When interstitial N in zinc-blende InAs [F-43m] is calculated with DD-RSH-CAM (remark: a lower state may be missing; spin-orbit coupling matters here, and is left out; this method missed its lab check), the transition level above valence band (+1/0) is 0.36 eV and the transition level below conduction band (+1/0) is 0.17 eV.

When interstitial Ta in 3C-SiC [F-43m] is calculated with DFT-HSE06 (remark: a lower state may be missing; spin-orbit coupling matters here, and is left out; less sure for a partly filled d or f shell; a charge may not be stable; this method missed its lab check), the transition level above valence band (+4/+3) is 0.53 eV and the transition level below conduction band (+4/+3) is 1.69 eV.

When interstitial H adjacent to As on the Si site in alpha-quartz silicon(IV) oxide [P3_221, no. 154] (spin magnetic moments of 0 and 1 μB in charge states 0 and -1, respectively) is calculated with DFT-r2SCAN (remark: it has rearranged away from the named sites; one charge is never the lowest (negative U); this method missed its lab check), the transition level above valence band (0/-1) is 6.14 eV and the transition level below conduction band (0/-1) is 0.46 eV.

We ran HISS on an O vacancy defect in hafnium zirconate [Pc, no. 7] (at an O site coordinated by 2 Hf and 2 Zr (mean distance 2.19 Å), magnetic moment 1 μB in charge state -1 and 0 μB in charge state -2) (remark: this method missed its lab check) and found that its transition level above valence band (-1/-2) is 6.03 eV and its transition level below conduction band (-1/-2) is 0.46 eV.